PrPt3B in P4mm | DFT-r2SCAN | reflectivity (450 nm): 56 % | reflectivity (550 nm): 57 % | reflectivity (633 nm): 63 % | reflectivity (650 nm): 62 %
monoclinic Y₂Pt₂Al in C2/c, monoclinic | DFT-r2SCAN | reflectivity (450 nm): 44 % | reflectivity (550 nm): 53 % | reflectivity (633 nm): 59 % | reflectivity (650 nm): 60 %